Computed values

Formula & Symmetry & Theory & Result \\
\hline
TiRh$_{4}$Zn$_{2}$Sn & P4/mmm, tetragonal & DFT-r2SCAN & 3d-projected electron count per Ti site in the occupied bands 2.7; occupied Ti 3d band center relative to the Fermi level -3.01 eV; 4d-projected electron count per Rh site in the occupied bands 8.6; occupied Rh 4d band center relative to the Fermi level -3.07 eV; 3d-projected electron count per Zn site in the occupied bands 10; occupied Zn 3d band center relative to the Fermi level -7.58 eV \\
K$_{3}$Ag$_{3}$ZnF$_{8}$ & R$\bar{3}$m, rhombohedral & DFT-r2SCAN & 2p-projected electron count per F site in the occupied bands 5.8; occupied F 2p band centre relative to the VBM -3.30 eV \\